DFT results

Crystal & Symmetry & Case & Method & Remark & Computed E_gap [eV] \\
\hline
CaTlSbCl6 & P312, #149 & - & mBEEF & - & 3.5 \\
ZrRuAl(100) surface & Cmcm, #63 & thickness t = 4.1 Å & HSE06 & - & 0.0 \\
Ti6Bi2N & - & film with its surfaces parallel to the (0001) planes, thickness ≈ 14 Å, indices referred to the ordered cell & HSE06 & - & 0.0 \\
Hf3ZrSe8 & R-3m, #166 & - & PBE0-1/3 & - & 2.1 \\
SrCu2AsSb(100) surface & P4/nmm, #129 & thickness t = 8.8 Å & HSE06 & - & 0.0 \\
Mn2CoAl(110) surface & P4mm, #99 & thickness t = 6.0 Å & PBEsol & doubtful & 0.0 \\
BaCd(110) surface & Pm-3m, #221 & thickness t = 11.7 Å & PBEsol & - & 0.0 \\
Pt2Cu13 & P-1 & - & HSE06 & - & 0.0 \\